{"compound": "P_Si–H complex near the Si(001)/SiO2 interface", "system": "at a depth of 2.7 Å in the Si from interface 1", "method": "DFT-r2SCAN", "remark": "one site in one model; includes a wider rearrangement of the stack; not checked against measurements", "defect binding energy (positive if binding is favorable) relative to H_i placed 7.1 Å inside the Si, with the Fermi energy at the VBM of Si [eV]": 1.40, "BE vs. interstitial H at depth 7.1 Å in Si (EF at Si midgap, positive = bound) [eV]": 2.13, "Eb (relative to H_i at 7.1 Å depth in Si, EF = EC of Si, positive if bound) [eV]": 2.14}